| crystal | space group | system | experiment | method | remark | result |
|---|---|---|---|---|---|---|
| SiSn | Pmma | - | - | r2SCAN | - | DOS within ~0.4 eV of E_F 0.065 states/eV per atom |
| HfWN2 | P-6m2 | - | - | PBE | - | volume 11.0 Å³ per atom |
| Ge2SiN4 | Cc | neutral germanium vacancy defect (site 1 of 2), vs. pure elements, 28 atoms/cell | - | PBE | - | ΔE_f 7.82 eV |
| Cu2GaInO4 | P-3m1 | zinc substituting for indium, 1 in every 4 substituted | - | AM05 | doubtful: it includes the strain energy of another functional's geometry | energy of substitution 0.53 eV |
| SrTiO3 | Imma | - | SrTiO3 (perovskite): band gap 3.2 eV (approximate value) | vdW-DF-cx | - | calculated maximum bandgap in the neighbourhood of the Fermi energy 1.884 eV; calculated E_LUMO − E_HOMO 1.884 eV |
| Sn2S2SeTe | P3m1 | As substituting for Te, 1 in 4 | - | MACE-MPA-0 (machine-learned potential) | doubtful: it includes the strain energy of another functional's geometry | energy of substitution 0.74 eV |
| (11-20)-oriented CaGaGeH surface | P3m1 | film thickness 8.3 Å | - | PET-OMat-S (machine-learned potential) | - | surface formation energy 0.71 J/m² |
| ScSbSTe2 | Cm | 2D sheet, 2 ML | - | HSEsol | doubtful: the step to a band edge, which was taken from another method's bands, may not hold here | calculated smallest valence-to-conduction band gap at the same k-point 0.646 eV |
| chalcopyrite CdSnAs2 | I-42d | - | - | PET-OMat-S (machine-learned potential) | - | volume 29.6 Å³ per atom |
| Ti4CS | I-4m2 | - | - | PET-OMat-S (machine-learned potential) | without LO-TO splitting | highest-frequency Γ mode without LO–TO splitting 663 cm⁻¹ |
| Al3InP2Sb2 | Fmm2 | - | - | PBEsol | - | calculated bandgap energy 0.43 eV |
| Mg6Zn6S5ClSe6 | Cm | dopants on mutually distant sites | - | PBE | - | shortest Cl–Cl distance 6.664 Å |